DFT-LDA run on W2S3Se, freestanding sheet, +2% uniaxial strain along the shortest lattice vector (remark: doubtful) finished: IP = 5.5 eV
DFT (PBE) run on MoWTe4, freestanding sheet, +0.75% in-plane uniaxial strain perpendicular to the shortest lattice vector finished: IP = 4.8 eV
HSE06 hybrid DFT run on Ge2In2S5, freestanding sheet finished: IP = 6.2 eV
revPBE run on ZrHfS2Se2, freestanding sheet, +1% in-plane biaxial strain finished: IP = 5.9 eV
DFT (PBEsol) run on diarsenic trisulfide (As2S3), freestanding sheet, +1% in-plane uniaxial strain perpendicular to the shortest lattice vector finished: IP = 5.6 eV
r2SCAN meta-GGA run on ZrSSe, freestanding sheet (remark: doubtful) finished: IP = 6.0 eV
HSE06@PBE run on AlBAs2, freestanding sheet finished: IP = 5.4 eV
r²SCAN+rVV10 run on platinum(IV) oxide (PtO2), freestanding sheet finished: IP = 7.3 eV
DFT (PBE) run on Bi2Sb4Se6Te3, freestanding sheet finished: IP = 5.5 eV
HSE06 hybrid DFT run on CdCaCl4, freestanding sheet, +1.5% in-plane uniaxial strain perpendicular to the shortest lattice vector finished: IP = 9.0 eV
r²SCAN+SOC run on BiSbSe3, freestanding sheet (remark: doubtful) finished: IP = 5.8 eV
DFT (PBEsol) run on GaBi2SbTe6, freestanding sheet, using the Bi2InSbTe6 cell parameters finished: IP = 5.1 eV
DFT (PBE) run on As4Se3S3, freestanding sheet (remark: doubtful) finished: IP = 5.3 eV
LDA+SOC run on W3MoS8, freestanding sheet finished: IP = 5.8 eV
DFT (PBE) run on Bi3AsSe6, freestanding sheet, +2.4% uniaxial strain along the shortest lattice vector (remark: doubtful) finished: IP = 5.9 eV
HSE06 hybrid DFT run on BN, sheet, +2.4% biaxial strain in its plane finished: IP = 6.6 eV
DFT (PBEsol) run on BiSbTe3, freestanding sheet, +1.6% in-plane biaxial strain finished: IP = 5.2 eV
DFT-LDA run on SnCdO2, freestanding sheet, using the PbSnO2 cell parameters finished: IP = 4.7 eV
DFT (PBE) run on MgSnO2, freestanding sheet, -3% uniaxial strain along the shortest lattice vector (remark: doubtful) finished: IP = 3.5 eV
revPBE+D3 run on InBiSe2Te, freestanding sheet, -0.5% in-plane biaxial strain (remark: doubtful: the k-points may have missed a band edge, or a crossing of bands) finished: IP = 5.6 eV
r2SCAN meta-GGA run on GeP, sheet, -1% biaxial strain in its plane finished: IP = 5.9 eV
DFT (PBEsol) run on Mo2S3Se, freestanding sheet, -1.2% in-plane biaxial strain (remark: doubtful) finished: IP = 5.9 eV
HSE06@PBE run on NbAlAs2Br2, freestanding sheet (remark: doubtful) finished: IP = 5.5 eV
DFT (PBE) run on platinum diselenide (PtSe2), freestanding sheet, +1.5% in-plane biaxial strain finished: IP = 5.7 eV
DFT (PBE) run on NbSeI2, sheet, -1.2% biaxial strain in its plane finished: IP = 5.2 eV
DFT-LDA run on tin(IV) selenide (SnSe2), freestanding sheet, using the SnS2 cell parameters finished: IP = 5.6 eV
rSCAN run on vanadium diselenide (VSe2), freestanding sheet, +1% in-plane biaxial strain finished: IP = 6.0 eV
rev-vdW-DF2 run on GeSb2Se4, freestanding sheet (remark: doubtful) finished: IP = 5.8 eV
rSCAN run on BiInTe3, sheet (remark: doubtful) finished: IP = 4.6 eV
MS2 run on chromium sulfur bromide (CrSBr), freestanding sheet finished: IP = 6.5 eV
r2SCAN meta-GGA run on molybdenum ditelluride (MoTe2), freestanding sheet, -1% in-plane biaxial strain finished: IP = 5.0 eV
r2SCAN meta-GGA run on ZrPtS2Se2, sheet, +3% uniaxial strain along a shortest lattice vector (remark: doubtful) finished: IP = 6.2 eV